(CH3)2NNH2* → CH3N(CH2)NH2* + H* on Rh(111) precovered with 6.0 Cl/nm² (1.01 nm² cell) was studied in harmonic transition-state theory on rev-vdW-DF2 (remark: this method missed its lab check on clean surfaces' barriers; may be too fast, as any rise to the separated fragments isn't counted), where its log10 of the forward rate coefficient in s⁻¹ at 200 °C equals 7.2, its log10 of the forward rate coefficient in s⁻¹ at 300 °C equals 8.2 and its log10 of the forward rate coefficient in s⁻¹ at 400 °C equals 8.9. A Ga atom (bonded to 4 O at 1.81 to 2.00 Å; 2.6 Å from the defect's centre; 4.6 Å into the amorphous InGaZnO4 from the interface) at a Ga vacancy with added 2 H (charge +1; 2.1 Å into the amorphous InGaZnO4 from the interface) in a stack of amorphous SiO2 on amorphous InGaZnO4 was studied in PBEsol ΔSCF on HSE06 geometries (remark: atoms' shifts narrowly missed their lab check; one small model of the interface; includes a wider rearrangement of the stack; an unsure alignment; atoms move off their sites), where its E$_B$ − ⟨E$_B$⟩ for Ga 2p (average taken inside the amorphous InGaZnO$_4$ without the defect) equals 0.83 eV, its Ga 2p ΔBE (initial-state part, ref. mean BE inside a-InGaZnO$_4$ without the defect) equals 0.88 eV and its Ga 2p CLS, screening part (ref. mean line inside defect-free a-InGaZnO$_4$) equals -0.05 eV. the gas-phase oxidative addition Rh(EtCp) + CH3OH → RhH(CH3O)(EtCp) was studied in ωB97M-V//ωB97X-D3(BJ), where its quantum tunnelling correction factor at 100 °C from the Eckart model for the singlet pathway's highest transition state equals 2.4, its quantum tunnelling correction factor at 200 °C from the Eckart model for the singlet pathway's highest transition state equals 1.7, its quantum tunnelling correction factor at 300 °C from the Eckart model for the singlet pathway's highest transition state equals 1.5 and its quantum tunnelling correction factor at 400 °C from the Eckart model for the singlet pathway's highest transition state equals 1.3. Vacancy-mediated Be diffusion in Al$_2$Pt (Fm-3m) (on Al's site, paired with a vacancy of Al, rich limits set by the pure elements or spontaneous vacancies, ignoring other compounds) was studied in DFT-r2SCAN (remark: this method missed its lab check; diffusion in real samples may be far faster), where its Pt-rich activation energy for diffusion via equilibrium vacancies equals 1.95 eV and its Al-rich activation energy for diffusion via equilibrium vacancies equals 3.40 eV. the reaction MoO2Cl2(g) + 3/2 H2(g) + NH3(g) → MoN(s) + 2 HCl(g) + 2 H2O(g) was studied in r2SCAN+rVV10//rev-vdW-DF2 (remark: this method missed its lab check, putting depositions too far uphill), where its electronic energy change of the reaction, ΔE equals 0.14 eV, its reaction Gibbs energy at 200 °C with all gaseous species at partial pressures of 1 bar equals -0.07 eV, its reaction Gibbs energy at 300 °C with all gaseous species at partial pressures of 1 bar equals -0.12 eV and its reaction Gibbs energy at 400 °C with all gaseous species at partial pressures of 1 bar equals -0.18 eV. Within r2SCAN+rVV10, an unsupported (010) nanosheet comprising 6 cationic layers of orthorhombic Pca21-HfO$_2$ (polar axis c, 2×1 cell, bare, doped with 2 Gd for Hf and 1 O vacancy per 53 Å² cell, dopants in the outermost cation layer at the face with the higher vacuum level before doping) (remark: not checked against measurements) is found to have an average change in bond vectors upon doping, cation layer 1 counted from the side whose vacuum level is higher before doping of 0.69 Å, an average change in bond vectors upon doping, cation layer 2 counted from the side whose vacuum level is higher before doping of 0.26 Å, an average change in bond vectors upon doping, cation layer 3 counted from the side whose vacuum level is higher before doping of 0.10 Å, an average change in bond vectors upon doping, cation layer 4 counted from the side whose vacuum level is higher before doping of 0.02 Å, an average change in bond vectors upon doping, cation layer 5 counted from the side whose vacuum level is higher before doping of 0.01 Å and an average change in bond vectors upon doping, cation layer 6 counted from the side whose vacuum level is higher before doping of 0.00 Å. Within r2SCAN+rVV10//rev-vdW-DF2, Co(CH$_2$CHCH$_2$)(CO)$_3$ on Co/Si-terminated CoSi(100) with 15.4 preadsorbed H atoms/nm² (1.56 nm² cell) (remark: the same calculation in rev-vdW-DF2 missed its lab check on clean surfaces; an adsorbed state may be short-lived; the slab's lower magnetic state isn't used) is found to have an adsorption energy, with more negative values meaning stronger binding of -0.99 eV. Within r2SCAN+rVV10, the etch step (*N)2SnF2 + HCl(g) → (*N)SnClF2 + *NH (HCl breaking the Sn-N back bond; once the site has reacted with 1 HF; Sn in place of the reacting Si atom; the site also has a dative bond to *NH2) on (0001)-oriented β-Si$_3$N$_4$ covered by NH$_2$ and NH species at respective areal densities of 6.0 and 6.0 per nm² (1.50 nm² cell) (remark: not checked against measurements; a proton is already shared or passed in the adsorbed state) is found to have an E$_{ads}$ of the reactant (negative if bound) of -1.19 eV. Within a mean-field microkinetic model on r2SCAN+rVV10//rev-vdW-DF2 (worse than guessing on published processes), MoSi$_2$ deposited by thermal ALD (MoI$_4$ pulse, then Si$_2$H$_6$ pulse) on Mo/Si-terminated tetragonal MoSi$_2$(110) (doses: 10 Pa for 2 s then 100 Pa for 10 s, with 5 s purges) (remark: this model missed its lab check; growth from the precursor alone may be false; some by-products' volatility is assumed; no growth of MoSi2; that may be false, as this functional puts deposition too far uphill) is found to have a net Mo growth per cycle at 400 °C of 0.044 atoms/nm² and a net Si growth per cycle at 400 °C of 0.088 atoms/nm². Within transition-state theory on r2SCAN+rVV10, the reaction B(CH3)3(g) → B(CH3)2* + CH3* (dissociative adsorption) at two bonded surface atoms (bare C and bare C) on otherwise H-covered diamond(110) (1.07 nm² cell) (remark: this method missed its lab check on barriers; a higher saddle may lie on the way) is found to have a log10(k/s⁻¹) from the adsorbed state at 700 °C of 5.6, a log10(k/s⁻¹) from the adsorbed state at 900 °C of 6.8 and a log10(k/s⁻¹) from the adsorbed state at 1100 °C of 7.6. Within rev-vdW-DF2//r2SCAN+rVV10, the etch step (*Si)SiF3 + HF(g) + NH3(g) → *SiH + NH3(g) + SiF4(g) (HF breaking the last Si-Si back bond, with NH3 as the proton's relay; once the site has reacted with 2 HF) on Si(110) surface with each topmost Si atom bonded to one H atom (1.25 nm² cell) (remark: r2SCAN+rVV10 missed its lab check on barriers) is found to have an intrinsic activation barrier (referenced to the adsorbed reactants) of 0.51 eV. A Zn atom (neighbours O at 1.90, 1.92, 1.95 and 2.33 Å; nearest metal Zn at 2.81 Å; 2.64 Å from the defect) at an O vacancy (charge +2; the missing O was bonded to 2 In and 2 Zn; nearest metals In at 2.4 Å, In at 2.5 Å, Zn at 2.6 Å, Zn at 2.6 Å and Zn at 3.4 Å) in amorphous indium zinc oxide with an atomic In:Zn ratio of 1:5 was studied in LAK ΔSCF on r2SCAN geometries (remark: not checked against measurements; a learned potential made the glass; without the cell's charged background, about 0.2 eV higher per unit of positive charge), where its Zn 2p core-level shift (CLS) from the mean Zn binding energy in the pristine film equals 0.41 eV. Within r2SCAN+rVV10//rev-vdW-DF2, the elementary step BH$_3$* → BH$_2$* + H* on the Ru(10-15) surface precovered by 2.4 Me-amd nm⁻² (1.69 nm² cell, Me-amd: N,N'-dimethylacetamidinate) (remark: the same calculation in rev-vdW-DF2 missed its lab check on clean surfaces' barriers) is found to have a forward activation barrier from the adsorbed reactant of 0.12 eV and a transition-state energy relative to the separately adsorbed products of 0.56 eV. Within DFT-r2SCAN, an O atom (bonded to 1 Ga and 3 Zn; 3.16 Å from the defect) at interstitial H (charge +1; as a hydroxyl; nearest metals Zn at 2.3 Å, Zn at 2.6 Å, In at 2.7 Å, Ga at 2.7 Å and Zn at 2.7 Å) in amorphous InGaZnO$_4$ generated with a cooling rate of 270 K/ps (remark: such values missed their lab check; a learned potential made the glass) is found to have an oxygen-17 quadrupolar coupling C_Q of -2.36 MHz and an asymmetry parameter of the nuclear quadrupole interaction of 0.30. the gas-phase silylation Sc(Me-amd)Cp2 + SiH4 → Sc(Me-amd)(SiH3)Cp + CpH (Me-amd: N,N'-dimethylacetamidinate) was studied in PW6B95-D3(BJ)//ωB97X-D3(BJ) (remark: not checked against measurements), where its ΔH$_{rxn}$ at 298 K equals 189.0 kJ mol⁻¹. An O atom (bonded to 4 Zn; 3.20 Å from the defect) at interstitial H (charge -1; as H on metal; nearest metals Zn at 1.6 Å, Zn at 1.7 Å, Zn at 2.8 Å, Zn at 3.1 Å and Zn at 3.2 Å) in amorphous indium zinc oxide with an atomic In:Zn ratio of 1:3 was studied in DFT-r2SCAN (remark: not checked against measurements; a learned potential made the glass; usually not the lowest form at this charge; includes a lasting rearrangement of the glass; without the cell's charged background, about 0.2 eV higher per unit of positive charge; with the core hole its sign may differ), where its initial-state O 1s core-level binding energy shift relative to the O average in the defect-free film equals 0.18 eV and its O 1s BE shift (initial state only, same atom, defective minus pristine) equals 0.15 eV. a regular O atom near the interface of SiO2 on Si0.75Ge0.25(001) strained to Si (0.5 Å into the amorphous SiO2 from interface 1, total charge +1, reaction: H in a bond of the channel → H on the interface's O) was studied in DFT-HSE06 (remark: one path at one site in one model; not checked against measurements), where its energy of the transition state relative to the final state equals 1.36 eV. A free-standing 1.86 nm thick (100) film of ScAl (Pm-3m) (11 atomic layers, both faces Al-terminated) was studied in RPBE on rescaled r2SCAN geometries (remark: not checked against measurements), where its excess energy with respect to bulk at 0 K with metallic aluminum as the reference for surplus atoms equals 0.137 eV per atom and its excess energy per unit nominal surface area at 0 K with metallic aluminum as the reference for surplus atoms equals 1.04 J/m². Within r2SCAN+rVV10, the reaction H2(g) + CH3* → H* + CH4(g) (exchange with a surface group; the molecule's H atom bonds to the surface group's C atom, and the rest of the molecule stays on the surface) at a surface Ga atom on otherwise clean GaP(110) (a neighbouring P bears H, 1.25 nm² cell) (remark: its k-points omit Γ, so the gap may be too wide) is found to have an ε$_{HOMO}$ of the starting slab relative to the vacuum level of -5.62 eV, a slab LUMO energy relative to vacuum before the reaction step of -3.71 eV and a highest occupied level of the slab relative to the vacuum level after the reaction and removal of any gaseous product of -5.75 eV. Within HSE06-D3(BJ)//r2SCAN+rVV10, the reaction O-H* + WF6 → O-WF5* + HF (first ligand exchange) on monoclinic HfO$_2$(-111) ALD starting surface with 2.3 terminal hydroxyls and 2.3 bridging hydroxyls (OH) per nm² (1.31 nm² cell) (remark: not checked against measurements; a surface atom is also pulled from its site; other bonds change too) is found to have an energy of reaction between isolated reactants and isolated products of -2.30 eV. Within CCSD(T)//ωB97X-D3(BJ), the gas-phase dissociative ionization e⁻ + GeCl3(NSi2H6) → GeCl3 + NSi2H6⁺ (rearranged) + 2 e⁻ (remark: not checked against measurements) is found to have a thermochemical onset at 0 K of 9.78 eV. Within ωB97X-D3(BJ), the protonolysis reaction AlH(CH3)2 + (CH3)2NNH2 → Al(CH3N(CH3)NH)(CH3)2 + H2 in the gas phase is found to have a S(products) − S(reactants) at 298 K and 1 bar of -58.5 J/(mol K) and a vibrational zero-point term in Δ$_r$H of -16.3 kJ mol⁻¹. Within rev-vdW-DF2, the reaction Mo(acac)3* → Mo(CH3C(O)CC(CH3)O)(acac)2* + H* on Mo(110) precovered with 6.8 NH per nm² (1.75 nm² cell, acac: acetylacetonate) (remark: this method missed its lab check on clean surfaces' barriers) is found to have a forward activation barrier from the adsorbed reactant of 0.45 eV, an apparent activation energy relative to the gas-phase reactant of -3.80 eV and a coverage-induced shift of the transition-state energy from its clean-surface value, both relative to the gas phase of 2.39 eV. Y solute in Hf (P6$_3$/mmc) was studied in optB86b-vdW on r2SCAN geometries (remark: the same calculation in r2SCAN missed its lab check on differences between solutes), where its equilibrium activation energy for diffusion by the vacancy mechanism, relative to its most stable site equals 3.13 eV. Within DD-PBE0, interstitial hydrogen in amorphous indium gallium magnesium oxide (In:Ga:Mg = 1:1:1) (154-atom sample no. 6, Fermi level at the conduction band minimum, against ½H2) (remark: a learned potential made the glass; the activation energy is too high, to judge by measurements on In-Ga-Zn oxides) is found to have a combined formation (lowest) and long-range migration energy, E$_f$ + E$_b$, in the +1 charge state of 1.15 eV. Within r2SCAN+rVV10, polar orthorhombic (Pca21) ZrO$_2$ with Zn on 6.25% of the cation sites and Mo on 6.25% of the cation sites (stress-free, one quasi-random Zr28Zn2Mo2O64 cell) is found to have an average clamped static dielectric constant of 27.8, a static dielectric constant along the long a axis at fixed strain of 22.5, a static dielectric tensor component ε$_{22}$ at constant strain of 29.6 and a κ along the polar axis c (static, fixed strain) of 31.4. Within DFT-r2SCAN, an O atom (bonded to 2 Ga and 1 Zn; 3.57 Å from the defect) at an O vacancy (charge +2; the missing O was bonded to 3 Ga; nearest metals Ga at 2.2 Å, Ga at 2.5 Å, Ga at 2.6 Å, Ga at 3.1 Å and Zn at 3.1 Å) in amorphous gallium zinc oxide with an atomic Ga:Zn ratio of 5:1 (remark: such values missed their lab check; a learned potential made the glass) is found to have an oxygen-17 quadrupolar coupling C_Q of 4.97 MHz and an asymmetry parameter of the nuclear quadrupole interaction of 0.60. Within r2SCAN+rVV10, the reaction 1/2 F2(g) → F(surface) on F/GaAs(110) with 4.4 F atoms nm⁻² adsorbed on the originally clean surface (1.35 nm² cell) (remark: this method missed its lab check on metals; a rebuilt layer, which a real surface needn't reach) is found to have a mean reaction energy between zero coverage and this coverage of -3.53 eV and a ΔE$_r$ averaged over the coverage interval starting at 3.0 nm⁻² and ending at this coverage of -3.31 eV. Within rev-vdW-DF2, SiI$_2$ on Si-terminated TaSi$_2$(10-12) with 15.7 preadsorbed Si atoms per nm² (1.53 nm² cell) (remark: the surface itself rearranges; the layer rearranges into a lower form than its reference; the layer is metastable) is found to have a q$_{ads}$ (Bader) of -0.18 e, a ΔWF on adsorption of 0.17 eV and a highest unscaled harmonic adsorbate frequency ω$_{max}$ of 353 cm⁻¹. the gas-phase dissociative ionization e⁻ + PdCl2(tmeda) → PdCl(tmeda)⁺ + Cl + 2 e⁻ (tmeda: tetramethylethylenediamine) was studied in r2SCAN-D4//ωB97X-D3(BJ) (remark: not checked against measurements), where its thermochemical onset at 0 K equals 9.71 eV. A complex of an O monovacancy and Ca substituting for Zr (VO–CaZr) in monoclinic O$_2$Zr (P2$_1$/c) (charge 0, on the O site with 3 Zr at 2.05 to 2.16 Å, atom: Zr with 6 O at 2.03 to 2.16 Å, 2.3 Å from the defect) was studied in HSE06 ΔSCF on r2SCAN geometries (remark: such values missed their lab check, which had only other elements), where its ΔE$_B$(Zr 3d) relative to the perfect crystal equals 0.24 eV. a bilayer of GaSe-type Ga2SSe (S-Ga-Ga-Se from the bottom) on GaSe in AbbA CaaC stacking (sites lettered from the bottom, anions in capitals, strained to a common lattice) was studied in rev-vdW-DF2 (remark: not checked against measurements; sensitive to the choice of valence shells), where its relative energy with respect to AbbA BccB stacking equals 2.75 meV per unit cell and its interlayer spacing d (between the facing atomic planes) equals 3.176 Å.